Simulation summary

When Mg at the Σ13 (320)[001] symmetric tilt grain boundary in fcc Cu (substituting for Cu 1.3 Å from the boundary plane, one solute atom per 0.69 nm²) is calculated with DFT (r2SCAN) (remark: this method missed its lab check), the impurity segregation energy with respect to the substitutional position in bulk Cu (negative = attractive) is -0.15 eV.
When the reaction SiH2Br2(g) → SiH2Br* + Br* (dissociative adsorption; the two halves go to the two atoms of one dimer) at whichever two nearby dimer atoms give the lowest path (bare Si and bare Si) on bare Si(001)-2×1 surface (2.36 nm² cell) is calculated with transition-state theory on HSE06-D3(BJ)//r²SCAN+rVV10 (remark: r2SCAN+rVV10 missed its lab check on barriers), the log10 of the reaction rate per free site in s⁻¹ from the gas at 1 Torr and 600 °C is 4.4, the log10 of the reaction rate per free site in s⁻¹ from the gas at 1 Torr and 800 °C is 3.8 and the log10 of the reaction rate per free site in s⁻¹ from the gas at 1 Torr and 1000 °C is 3.4.
When a single N2 molecule in an interstitial position in amorphous 1:1 In-Ga oxide (Fermi level at the conduction band minimum, against N2 gas) is calculated with hybrid DFT (HSE06) (remark: a learned potential made the glass; not checked against measurements; without dispersion), the site-to-site standard deviation of the formation energy E_f in the 0 charge state (sites beside voids) is 0.51 eV.
When the surface reaction CH3OH(ads) → CH3(ads) + OH(ads) on Mo/N-terminated β-Mo2N(001) is calculated with RPBE//rev-vdW-DF2 (remark: not checked against measurements), the energy change of the surface reaction, each species adsorbed on its own is -0.76 eV.
When the second intermediate in the aqueous cleavage of the Si-O bond of Si(OSiH3)F2-OSiH3 (a cluster model of SiO2) by HF with H3PO4 (3 further explicit waters, etchant at 1 mol/L, its parts already together, associative path; at this point: adduct) is calculated with B3LYP-D4/C-PCM, the length of the Si–O bond to the leaving group is 1.860 Å.
When an ordered monolayer of the thiol C11H24S (R-SH → RS* + ½ H2, R = undecyl) on Pt(111) (clean surface) (5 molecules per nm², 1 per cell) is calculated with optB88-vdW on rev-vdW-DF2 geometries (remark: not checked against measurements), the per-molecule reaction energy ΔEr (from the uncoated surface and gaseous reactant, ΔEr < 0 favorable) is -2.55 eV.
When gaseous Te2 (name: ditellurium) is calculated with ωB97M-V//ωB97X-D3(BJ), the EA_ad is 2.23 eV.
When substitutional nitrogen at the O site in the 180° polarization domain wall lying on (100) in Pca2_1 HfO2 (with the tetragonal pattern kept and the polar layers in register, charge -1, defect at (0.25, 0.25, 0.25) of the non-polar parent's cell, 4-fold O site, one defect per 51 Å² of wall) is calculated with PBEsol on r²SCAN+rVV10 geometries (remark: not checked against measurements; the fixed cell favours places midway through a step; uncorrected for its images' field, which can attract the wall), the defect binding energy at the domain wall, where positive values favor binding is 0.089 eV.